dipalladium silicide (P31m), In_Si defect (site 2 of 2), substituted fraction x = 1/9 | HSE | substitution energy: 0.49 eV
PdAu5Cu8 (Cmmm) | EAM (force field) | shear modulus (Hill average): 32.22 GPa | Young's modulus (Hill average): 89.84 GPa | highest zone-centre vibration of the computed cell: 219.4 cm⁻¹ | Poisson's ratio (Hill average): 0.394 | longitudinal speed of sound in a polycrystal: 3.701 km/s | transverse speed of sound in a polycrystal: 1.546 km/s